First-principles data

first transition state in the aqueous cleavage of the Si-N bond of Si(OH)3-NHSiH3 (a cluster model of silicon nitride) by H3PO4 with H3O⁺, 3 further explicit waters, etchant at 1 mol/L, its parts already together, associative path; at this point: Si-O forms by ωB97M-V/SMD//B3LYP-D4 -> Wiberg bond index of the Si–N bond to the leaving group 0.54, IAO-derived charge of the silicon center 1.90 e, leaving-nitrogen IAO charge -0.94 e, Wiberg bond order of the Si–O bond being formed 0.09
half-monolayer (2×1) phase of O in triply coordinated sites on Mo(110), C atom (bonded to 4 C) of intact adsorbed tBuCOOH, coverage 0.89 × 10¹⁴ cm⁻² by RPBE ΔSCF on r2SCAN+rVV10 geometries (remark: its lab check passed, but had no case like this; the hole is probably overscreened in this small cell) -> binding energy Eb of the carbon 1s level with respect to the Fermi energy after calibration to one experimental line 285.90 eV
second intermediate in the aqueous cleavage of the Si-N bond of Si(NHSiH3)(OH)2-NHSiH3 (a cluster model of silicon nitride) by water, 3 further explicit waters, in pure water, associative path; at this point: adduct by B3LYP-D4/C-PCM -> r(Si–N_leaving) 2.070 Å
amorphous In-Ga-Zn oxide (In:Ga:Zn = 4:2:3), O atom (bonded to 3 In; 3.18 Å from the defect) at an O vacancy (charge 0; the missing O was bonded to 3 In and 1 Zn; nearest metals Zn at 1.8 Å, In at 2.1 Å, In at 2.6 Å, In at 2.7 Å and Ga at 3.1 Å) by r2SCAN (remark: not checked against measurements; a learned potential made the glass; with the core hole its sign may differ) -> O 1s XPS binding energy shift (initial-state approximation) referenced to the mean of all O sites in the defect-free film -0.08 eV, change in the atom's initial-state O 1s binding energy on introducing the defect 0.18 eV
reaction SiHF₂Br(g) + e⁻ → SiF₂Br(g) + H⁻(g) by PBE0-D3(BJ)//ωB97X-D3(BJ) (remark: not checked against measurements) -> thermodynamic threshold energy at 0 K 3.26 eV
P substituting for Ni at the (110) twin boundary in MnP-type NiSi, 1.47 solute atoms per nm² by LAK + Landauer transport (remark: the same calculation in r2SCAN missed its lab check on pure metals' clean boundaries; may not be converged) -> increase in resistance-area product over the clean boundary 0.53 fΩ m², areal resistance 1.72 fΩ m², mean reflection coefficient for electrons 50.7 %, ballistic Landauer conductance per unit area 0.2953 ×10¹⁵ S/m²
anatase TiO2 in I41/amd, vacancy of Ti, charge -3, spin 1/2, about C2v symmetry, nucleus: O with 3 Ti at 1.94 to 1.99 Å, 2.66 Å from the atom with the most spin, mean of 4 alike by HSE06 (remark: this charge is never the stable one) -> ¹⁷O A-tensor eigenvalue of smallest magnitude -3.35 MHz, oxygen-17 hyperfine interaction tensor eigenvalue with the middle absolute value -3.60 MHz, ¹⁷O A-tensor eigenvalue of largest magnitude -25.2 MHz, core contribution to the ¹⁷O Fermi contact term 6.04 MHz
Rh(111) with adsorbed W(CO)₆ and no other surface species or termination layer, coverage 1.01 per nm², reacted: split into WC4O4 (on Rh) and 2 × CO (on Rh), 2 W-C bonds opened by rev-vdW-DF2 (remark: the same calculation in r2SCAN+rVV10 missed its lab check; other products may be lower) -> adsorption energy of the reacted state relative to the gas-phase molecule (negative if exothermic) -3.96 eV
Sn-for-Ru substitution at the Σ5 (310)[001] symmetric tilt grain boundary in RuAl of CsCl type, one solute per 0.84 nm² of GB, occupying the Ru site that is most compressed by r2SCAN (remark: not checked against measurements) -> segregation energy relative to a substitutional site in bulk RuAl (negative = favorable segregation) 1.53 eV
gas-phase dissociative electron attachment e⁻ + SiCl2(OiPr) → SiCl2 + OiPr⁻ by PBE0-D3(BJ)//ωB97X-D3(BJ) (remark: not checked against measurements) -> thermodynamic threshold energy at 0 K 1.49 eV
amorphous HfO₂ with 6.7 × 10¹⁴ F atoms/cm², reaction F* + SiMe3(NMe2) → NMe2* + SiMe3F (SiMe3(NMe2) = (dimethylamino)trimethylsilane), in-plane cell area 1.19 nm², pressure of the gas 10 Pa by transition-state theory on optB88-vdW//r2SCAN+rVV10 (remark: not checked against measurements; one patch of a glass that a learned potential made; the slab has a lower form) -> 250 °C desorption rate constant of the gaseous product, as log10(k/s⁻¹) 13.0
PbZn₅La₂ in Cmcm, r2SCAN-optimized geometry with lattice parameters a < c < b by LAK -> a-axis ρ₀λ figure of merit in the constant-mean-free-path approximation 16.5 ×10⁻¹⁶ Ω m², ρλ along the b axis at constant λ 57.4 ×10⁻¹⁶ Ω m², ρλ along the c axis at constant λ 31.6 ×10⁻¹⁶ Ω m², ρ·λ (constant-MFP model, with ρ taken as 3/Tr σ) 27.4 ×10⁻¹⁶ Ω m²